Calculated properties

compound, system, functional, remark, thermodynamic energy threshold E_thr at 0 K [eV]
gas-phase DEA reaction e⁻ + BiBr → Bi + Br⁻, -, r2SCAN-D4//ωB97X-D3(BJ), not checked against measurements, -0.58
gas-phase dissociative ionization e⁻ + IrMe(CO) → Ir(CO) + CH3⁺ + 2 e⁻, -, r2SCAN-D4//ωB97X-D3(BJ), not checked against measurements, 12.51
the gas-phase dissociative ionization e⁻ + AlBr3(py) → AlBr2(py)⁺ + Br + 2 e⁻, py: pyridine, B2GP-PLYP-D3(BJ)//ωB97X-D3(BJ), not checked against measurements, 9.99
gas-phase dissociative electron attachment e⁻ + B(CH2tBu)Cl2 → BCl2 + CH2tBu⁻, -, ωB97M-V//ωB97X-D3(BJ), not checked against measurements, 4.37
reaction WOS(g) + e⁻ → WS⁺(g) + O(g) + 2e⁻, -, PBE0-D3(BJ)//ωB97X-D3(BJ), not checked against measurements; a ground state's spin is unsure, 14.33
the gas-phase dissociative ionization e⁻ + InF3(NHMe2) → InF3 + HNMe2⁺ + 2 e⁻, -, r2SCAN-D4//ωB97X-D3(BJ), not checked against measurements, 9.61
gas-phase dissociative ionization e⁻ + RhCp(CO)2 → Rh(CO)2⁺ + Cp + 2 e⁻, -, PBE0-D3(BJ)//ωB97X-D3(BJ), not checked against measurements; a ground state's spin is unsure, 11.55
gas-phase DEA channel La(SH)₃ + e⁻ → La(SH)₂⁻ + SH, -, PBE0-D3(BJ)//ωB97X-D3(BJ), not checked against measurements; a ground state's spin is unsure, 2.87
gas-phase dissociative ionization e⁻ + GaCl3(py) → GaCl3 + pyridine⁺ + 2 e⁻, py: pyridine, r2SCAN-D4//ωB97X-D3(BJ), not checked against measurements, 10.33
reaction PF₂Br(g) + e⁻ → PFBr⁺(g) + F(g) + 2e⁻, -, B2GP-PLYP-D3(BJ)//ωB97X-D3(BJ), not checked against measurements, 13.75
the gas-phase dissociative ionization e⁻ + mmp → CH3OCH2C(CH3)2⁺ + O + 2 e⁻, parent molecule: 1-methoxy-2-methyl-2-propoxyl radical, PBE0-D3(BJ)//ωB97X-D3(BJ), not checked against measurements, 10.54
gas-phase ion-pair dissociation e⁻ + CoCl₂(AsH₃) → CoCl(AsH₃)⁺ + Cl⁻ + e⁻, -, PBE0-D3(BJ)//ωB97X-D3(BJ), not checked against measurements, 7.57
gas-phase dissociative ionization e⁻ + RuCp(dmpd) → Ru(dmpd)⁺ + Cp + 2 e⁻, "dmpd: 2,4-dimethylpentadienyl", ωB97M-V//ωB97X-D3(BJ), not checked against measurements, 10.94
reaction RhO₂(g) + e⁻ → RhO(g) + O⁻(g), -, B2GP-PLYP-D3(BJ)//ωB97X-D3(BJ), not checked against measurements, 3.40
gas-phase ion-pair formation e⁻ + Sn(nBu)Cl2 → Sn(nBu)Cl⁺ + Cl⁻ + e⁻, -, PBE0-D3(BJ)//ωB97X-D3(BJ), not checked against measurements, 6.89
gas-phase dissociative electron attachment e⁻ + TMDSO → (CH3)2SiHOSi(CH3)2⁻ + H, "parent molecule: 1,1,3,3-tetramethyldisiloxane", B2GP-PLYP-D3(BJ)//ωB97X-D3(BJ), not checked against measurements, 2.93